Computed values

Within DFT (PBEsol), a (101)-oriented film of Sr$_3$Co$_2$O$_4$Cl$_2$ (about 8 Å thick) is found to have a work function of 4.00 eV.

P substituting for S (next to 2 Pt and 1 Zr) in ZrPt3S3Se5 in Pm (1 in 6) was studied in r2SCAN meta-GGA (remark: doubtful: it includes the strain energy of another functional's geometry), where its substitution energy equals 1.59 eV.